Simulation summary

| Formula | Space group | Case | Functional | Remark | Result |
|---|---|---|---|---|---|
| the reaction SiH2OCH(CH2N(CH3)2)(CH3)* → dmap* + SiH2* on Ni-terminated δ-Ni2Si(100) (axes b < a < c) | - | dmap: 1-dimethylamino-2-propoxide | harmonic transition-state theory on rev-vdW-DF2 | this method missed its lab check on barriers; a much lower path may exist | log10 of the forward rate constant in s⁻¹ (200 °C) 1.2; log10 of the forward rate constant in s⁻¹ (300 °C) 3.2; log10 of the forward rate constant in s⁻¹ (400 °C) 4.6; log10 of the backward rate constant in s⁻¹ (300 °C, per site at unit coverages) 6.8 |
| vacancy-compensated monoclinic P21/c ZrO2 (6.25 cation% La, 1.56% of O sites vacant) with the dopants in successively filled adjacent cation layers perpendicular to [010] of the polar phase | - | fully relaxed Zr30La2O63 supercell | HSE06 on r²SCAN+rVV10 geometries | not checked against measurements | calculated band gap (counting any defect levels) 5.0 eV |
| rhodium aluminide | Pm-3m | Si substitutional on Al | r2SCAN | - | relaxation volume (216-site supercell) -1.2 Å³; distance from the defect atom to the nearest Rh atom 2.53 Å; Bader charge of the Si defect atom 0.71 e |
| gaseous (SiF3)2O⁻ | - | doublet, anion of: hexafluorodisiloxane | ωB97X-D3(BJ) | the ion is at best metastable | least positive Hirshfeld charge on one F atom -0.30 e; most positive Hirshfeld charge on one F atom -0.22 e; least positive Hirshfeld charge on one Si atom 0.32 e; most positive Hirshfeld charge on one Si atom 0.57 e; Hirshfeld charge on the O atom -0.40 e; lowest Hirshfeld spin population on one F atom 0.01 |
| interstitial H in amorphous In-Ga-Zn oxide (In:Ga:Zn = 1:4:1) | - | mean over sites, Fermi level at the conduction band minimum, against ½H2 | HSE06 | a learned potential made the glass; not checked against measurements; some of its traps are shallow in r2SCAN, and may ionise in a larger cell | formation energy (charge -1) 0.39 eV |
| a-Si3N4 surface bearing 4.3 NH2 groups and 4.3 NH groups per nm² | - | reaction N-H* + Ru(EtCp)2 → N-Ru(EtCp)* + EtCpH (Ru(EtCp)2 = bis(ethylcyclopentadienyl)ruthenium) at a full inhibitor layer of acetylacetone (enol) (bound by Hacac + NH2* → C5H7O2* + NH3; 3.4 per nm²), less one molecule per cell,, 1.16 nm² surface unit cell, gas-phase pressure of 10 Pa | transition-state theory on r²SCAN+rVV10 | not checked against measurements; its edge-sharing tetrahedra may be unusually reactive; one patch of a glass that a learned potential made; the slab has a lower form; with estimated vibrations | Arrhenius activation energy of the reaction from the adsorbed state (250 °C) 3.25 eV; log10 of the prefactor of the reaction from the adsorbed state in s⁻¹ (250 °C) 12.9; log10 of the rate constant of the reaction from the adsorbed state in s⁻¹ (250 °C) -18.4; log10 of the reverse rate constant in s⁻¹ (250 °C) 7.4; Arrhenius activation energy of desorption of the gaseous product (250 °C) 0.61 eV; log10 of the prefactor of desorption of the gaseous product in s⁻¹ (250 °C) 18.4 |
| gaseous VO(OiPr)3 | - | name: triisopropoxooxovanadium | ωB97X-D3(BJ) | - | shortest V-O distance (center to ligand) 1.564 Å; longest V-O distance (center to ligand) 1.754 Å; smallest O-V-O angle 109 degrees; largest O-V-O angle 110 degrees |
| a-InGaZnO4 cooled at a rate of 3 × 10¹² K/s | - | O atom (bonded to 1 In, 1 Ga and 1 Zn; 3.43 Å from the defect) at interstitial H (charge -1; as a hydroxyl; nearest metals Zn at 2.5 Å, Zn at 2.6 Å, Ga at 2.7 Å, Zn at 2.8 Å and Ga at 3.2 Å) | r2SCAN | such values missed their lab check; a learned potential made the glass; metals trap two of the electrons, and in HSE06 such forms are almost never as stable as charge +1; includes a lasting rearrangement of the glass | quadrupole coupling C_Q of ¹⁷O 4.91 MHz; field-gradient asymmetry η 0.27 |
| a 5-layer stack of BN in Ab Ca Ab Bc Cb stacking | - | sites lettered from the bottom, anions in capitals | HSE06-D3(BJ) on r²SCAN+rVV10 geometries | not checked against measurements | electrostatic potential step (vacuum above minus below) 122.1 mV; out-of-plane 2D polarization (positive upward) 1.081 pC/m |
| bare W(110) versus amorphous Si3N4 with 4.3 NH2 and 4.3 NH per nm² | - | initial uptake of tricarbonyl(cycloheptatriene)molybdenum after the inhibitor 3-hexyne (100 Pa; a full layer wherever it stays), precursor at 10 Pa | transition-state theory on rev-vdW-DF2//r²SCAN+rVV10 (no better than guessing on published processes) | this method missed its lab check on sticking probabilities; first steps on ideal surfaces, not a film's selectivity; one patch of a glass that a learned potential made; the limits are for a further step that takes 1 s or no time; the slab has a lower form; this approach missed its lab check on selectivity; uptake on W(110) is rough | lower limit of log10 of the uptake rate on W(110) over that on Si3N4 (150 °C) -28.1; lower limit of log10 of the uptake rate on W(110) over that on Si3N4 (250 °C) -23.2; lower limit of log10 of the uptake rate on W(110) over that on Si3N4 (350 °C) -19.9; upper limit of log10 of the uptake rate on W(110) over that on Si3N4 (150 °C) -8.0; upper limit of log10 of the uptake rate on W(110) over that on Si3N4 (250 °C) -7.0; upper limit of log10 of the uptake rate on W(110) over that on Si3N4 (350 °C) -6.3 |
| an isolated pair of neutral F and Al atoms | - | lowest electronic state found, relative to the separate atoms | scalar-relativistic ωB97M-V | not checked against measurements | interaction energy (1.4 Å apart) -5.548 eV |
| Ti5P3 | Pnma | - | optB88-vdW//rev-vdW-DF2 | not checked against measurements | harmonic enthalpy of formation at 298 K (from solid Ti and black phosphorus) -1.139 eV/atom |
| the gas-phase reaction GeH3F → GeH2F + H | - | - | PBE0-D3(BJ) | - | bond dissociation enthalpy at 298 K 339.6 kJ/mol; reaction entropy at 298 K and 1 bar 126 J/(mol K) |
| LaPd2Si2 | I4/mmm | no grain boundaries, completely diffuse surface scattering, orientation average | r²SCAN + a Boltzmann size-effect model | not checked against measurements; its bulk resistivity comes from a calculation that missed its lab check | square-wire resistivity at 295 K (5 nm wide) 47.3 μΩ cm; square-wire resistivity at 295 K (10 nm wide) 33.6 μΩ cm; square-wire resistivity at 295 K (20 nm wide) 26.7 μΩ cm; square-wire resistivity at 295 K (50 nm wide) 22.6 μΩ cm |
| amorphous Al2O3 with 7.2 OH per nm² | - | reaction O-[C3H9Si]* + Mo(NtBu)2(NMe2)2 → O-Mo(NtBu)2(NMe2)* + [C3H9Si]NMe2 (Mo(NtBu)2(NMe2)2 = bis(tert-butylimido)bis(dimethylamido)molybdenum) at a full inhibitor layer of (dimethylamino)trimethylsilane (bound by SiMe3(NMe2) + H* → SiC3H9* + C2H7N; 2.7 per nm²), 1.11 nm² cell | r²SCAN+rVV10 | not checked against measurements; crowded by its periodic images; one patch of a glass that a learned potential made; the slab has a lower form | activation barrier (from the adsorbed state) 2.21 eV |
| diamond cubic silicon | - | B substitutional next to Mn in an interstitial position, charge +1, spin 5/2, about C3v symmetry, nucleus: Si with 4 Si at 2.35 to 2.47 Å and 1 Mn at 2.48 Å, 2.48 Å from the atom with the most spin, mean of 3 alike | DD-PBE0 on HSE06 geometries | - | net spin on the atom (in its Voronoi cell) 0.092 electrons |
| the gas-phase reaction Nb(NtBu)(NMe2)3 → Nb(NtBu)H(NMe2)2 + MeN=CH2 | - | - | ωB97M(2)//PBE0-D3(BJ) | not checked against measurements; the saddle lies below the separated products | activation enthalpy at 298 K (one step) 175.0 kJ/mol |
| ZnO (P63mc) with Zr on 2.08% of the Zn sites (8.8×10²⁰ cm⁻³) | - | periodic array of neutral dopants, at the undoped r2SCAN lattice, no spin-orbit coupling | r2SCAN | the same calculation in HSE06 missed its lab check | Fermi level above the valence band edge 2.653 eV; rise of the absorption edge 1.598 eV; optical effective mass of the electrons 0.531 m_e; unscreened plasma energy 2.14 eV |
| gaseous MoO2(OH)⁻ | - | singlet, anion of: hydroxodioxomolybdenum | PBE0-D3(BJ)//ωB97X-D3(BJ) | - | electronic energy of the triplet relative to the singlet 0.10 eV |
| gaseous MoCpCl2⁻ | - | triplet, anion of: dichloro(cyclopentadienyl)molybdenum | ωB97X-D3(BJ) | - | zero-point energy 2.324 eV |
| gaseous Al(CH3)2Cp | - | - | PBE0-D3(BJ) | - | dipole moment 0.93 D; HOMO energy -6.25 eV; calculated HOMO-LUMO gap 5.89 eV; zero-point energy 406.5 kJ/mol; standard entropy at 298 K 411 J/(mol K) |
| P21/c monoclinic phase of ZrO2 with Ce dopants occupying 6.25% of cation sites | - | film constrained in plane to the (111) net of the polar phase, biaxially strained by -3%, own lowest-energy orientation, alloy modeled by one Zr30Ce2O64 SQS | r²SCAN+rVV10 | - | volume per cation site 34.51 Å³; mean in-plane stress (positive if tensile) -7.3 GPa |
| Cu in place of one Si atom in the top plane of the Si-terminated tetragonal MoSi2(112) surface | - | - | BEEF-vdW on rescaled rev-vdW-DF2 geometries | the same calculation in rev-vdW-DF2 missed its lab check on pure metals; metastable, as the impurity lies lower away from the site | substitution energy (Cu taken from solid Cu, Si returned to solid Si) 0.62 eV; segregation energy (from the like site 4.4 Å deep, negative if this site is favored) -1.15 eV |
| SiH(CH3)3 adsorbed on the Ir(111) surface precovered with 11.6 × 10^14 F atoms/cm² | - | in-plane cell area 1.03 nm² | RPBE//rev-vdW-DF2 | the same calculation in rev-vdW-DF2 missed its lab check on clean surfaces; an adsorbed state may be short-lived | adsorption energy (negative if bound) -0.90 eV |